Calculated properties

compound  system  method  remark  Bader atomic charge Q(Ne) [e]  Δr_max of the host atoms [Å]  ΔE_strain of the amorphous host [eV]
GeSe2 in non-crystalline form  one Ne atom, saddle point at a single cell's diffusion bottleneck, whose center is 2.62 Å from the closest atom of the guest-free glass, closest contact d(Ne–Se) = 2.84 Å  r²SCAN+rVV10  a learned potential made the glass  -0.06  0.50  0.17